Calculated properties

Task: estimate the DFT (PBEsol) result for barium magnesium sulfide (BaMgS$_{2}$) (space group R$\bar{3}$m, #166) (remark: without LO-TO splitting).
Answer: ω$_{max}$(Γ) 261 cm^-1

Q: What does DFT (PBEsol) give for hafnium vanadium nitride (Hf$_{3}$V$_{2}$N$_{5}$) (space group R$\bar{3}$m, #166) ((0001)-plane biaxial strain: +2%)?
A: The a-axis lattice constant is 3.161 angstrom, the lattice parameter c is 36.25 angstrom, the D$_{calc}$ is 11.23 g/cc, the average nearest-neighbor distance is 2.169 angstrom, the minimum distance from N to its nearest neighbors is 2.129 angstrom and the longest N–X distance (X = first-shell neighbor) is 2.267 angstrom.

Q: What does DFT (PBE) give for ordered Al$_{0.5}$In$_{0.5}$N (space group R$\bar{3}$m, #166)?
A: The cell volume per atom is 10.7 A^3/atom.

Q: What does SevenNet-0 (machine-learned potential) give for AlGaInScSe$_{6}$ (space group R3, #146)?
A: The C$_{44}$ is 16.57 GPa, the Hill-averaged Poisson ratio is 0.382, the longitudinal sound velocity v$_{l}$ (polycrystalline) is 4.163 km s⁻¹, the S-wave velocity of the polycrystalline material is 1.817 km s⁻¹ and the Debye temperature Θ$_{D}$ from the average sound velocity is 213.0 K.

Q: What does DFT (PBE) give for intermetallic Fe$_{3}$Co$_{2}$Pd (space group Cmmm, #65)?
A: The formation energy per atom is 0.02 eV per atom.

Task: estimate the DFT (PBE) result for SrMgTi2O6 (space group P4mm) (remark: doubtful).
Answer: m$_{e}$* 0.73 m₀

Task: estimate the DFT (PBEsol) result for cobalt nickel silicide (Co$_{3}$NiSi$_{8}$) (space group Cmmm, #65) ((001)-plane biaxial strain: -3%).
Answer: density of states within about 0.4 eV of the Fermi energy 0.259 states/eV per atom and average in-plane stress (tensile positive) -11.59 GPa

Task: estimate the DFT (PBEsol) result for Rb2KTaO8 (space group I-42m).
Answer: m$_{e}$* 1.44 m₀

Task: estimate the RPBE result for indium aluminum phosphide (In$_{5}$AlP$_{6}$) (space group Cm, #8) (-1.5% strain applied along the [001] axis).
Answer: computed band gap E$_{g}$ 1.11 eV

Task: estimate the r2SCAN meta-GGA result for gallium bromide (Ga$_{4}$Br$_{7}$) (space group R$\bar{3}$m, #166) ((0001)-plane biaxial strain: +1.5%).
Answer: m$_{e}$* 0.62 m₀

Task: estimate the DFT (PBEsol) result for rutile zinc fluoride (space group P4$_{2}$/mnm, #136) (under uniaxial strain of +1.6% in the [100] direction, other dimensions fixed) (remark: without LO-TO splitting).
Answer: ω$_{max}$(Γ) 493 cm^-1
As measured, unstrained ZnF2 (rutile, P42/mnm) has a highest zone-centre phonon of 522 cm⁻¹ (single crystal, B2g mode).

Q: What does r2SCAN+rVV10 give for cobalt niobium selenide (CoNbSe$_{4}$) (space group P$\bar{6}$m2, #187)?
A: The computed band gap E$_{g}$ is 0.00 eV.

Task: estimate the PW91 result for Ba2ZrPbO6 (space group P4/mmm).
Answer: m$_{e}$* 0.19 m₀

Task: estimate the r2SCAN meta-GGA result for YTaO4 (space group P-4m2) (remark: doubtful).
Answer: harmonic average of the effective mass of holes over crystal directions 1.377 m₀

Task: estimate the DFT (PBE) result for intermetallic PdCuAl$_{2}$ (space group P$\bar{3}$m1, #164).
Answer: cell volume per atom 16.4 A^3/atom

Q: What does DFT (PBEsol) give for intermetallic Pb$_{2}$In (space group I4/mmm, #139) (at the lattice parameters of Hg$_{2}$In)?
A: The average nearest-neighbor distance is 3.121 angstrom and the average of the 14 shortest interatomic distances from the Pb site is 3.374 angstrom.

Task: estimate the PET-MAD-S 1.6 (machine-learned potential) result for Pb3GeSi2N8 (space group Pm).
Answer: cell volume per atom 14.2 A^3/atom

Q: What does DFT (PBE) give for BaCaYTaO₆ (space group F4̄3m)?
A: The formation energy per atom is -3.09 eV per atom.

Task: estimate the HSE06@PBE result for HgMg$_{3}$S$_{2}$Se$_{2}$ (space group Pmm2, #25).
Answer: computed lowest direct bandgap 2.185 eV

Q: What does DFT (PBEsol) give for BaMoO$_{2}$S (space group P4/mmm, #123)?
A: The formation energy per atom is -1.87 eV per atom.

Task: estimate the DFT (PBEsol) result for SrFe2P2 (space group I4/mmm) (on the lattice of SrFe2As2).
Answer: ρ$_{0λ}$ along c 20.53 10⁻¹⁶ Ω m²

Q: What does r2SCAN meta-GGA give for TaNb (space group P4/nmm)?
A: The computed band gap E$_{g}$ is 0.00 eV.

Task: estimate the DFT (PBE) result for PrAlSn (space group I41md) (+3% biaxial strain in the (001) plane).
Answer: a-axis lattice constant 4.594 angstrom, lattice parameter c 15.69 angstrom, D$_{calc}$ 5.750 g/cc, average nearest-neighbor distance 2.902 angstrom, minimum distance from Al to its nearest neighbors 2.613 angstrom and longest Al–X distance (X = first-shell neighbor) 2.643 angstrom

Task: estimate the MACE-MPA-0 (machine-learned potential) result for NiS (space group Fm-3m).
Answer: formation energy per atom -0.20 eV per atom
As measured, NiS (α) has a formation enthalpy of -82 kJ/mol.